Calculated properties

Q: What does DFT-r2SCAN give for one H substituting for O in amorphous Ga-Sn-Zn oxide (Ga:Sn:Zn = 1:2:4) (charge 0, with H bonded to Zn at 1.62 Å, Ga at 1.65 Å, and 2.61 Å from the nearest O) (remark: a learned potential made the glass)?
A: The Bader atomic charge of H is -0.46 e.

Q: What does DFT-r2SCAN give for an O vacancy holding one H in amorphous In-W oxide (In:W = 5:1) (charge 0, with H bonded to W at 1.94 Å, In at 1.95 Å, and 2.39 Å from the nearest O) (remark: a learned potential made the glass)?
A: The Bader atomic charge of H is -0.51 e.

Task: estimate the DFT-r2SCAN result for an added hydrogen atom in amorphous Ru37Ta37N26 (in one cell, at the highest saddle of the easiest endless path, with nearby atoms Ru 1.68, Ru 1.69, Ta 1.89 Å away) (remark: a learned potential made the glass).
Answer: Bader atomic charge q(H) -0.35 e, H partial volume (approx.) 3.2 Å³ and max. host atom displacement (Ta moves most) 0.22 Å

Task: estimate the DFT-r2SCAN result for a hydrogen interstitial defect in CoSi [P2_13, cubic] (most stable site, H next to 3 Co and 3 Si).
Answer: q_Bader(H) -0.27 e and H Bader volume 2.7 Å³

Q: What does DFT-r2SCAN give for an H-occupied O vacancy in amorphous In-Hf oxide with In:Hf = 5:1 (charge 0, with H bonded to In at 1.84 Å, Hf at 1.99 Å, and 2.59 Å from the nearest O) (remark: a learned potential made the glass)?
A: The Bader atomic charge of H is -0.56 e.